Calculated properties

According to LDA against the same mixture relaxed again, Ni₃InGe₂ (space group P6/mmm) (compare: mixture) has an E(compound) − E(competing-phase mixture) in DFT-LDA of -5 meV/atom.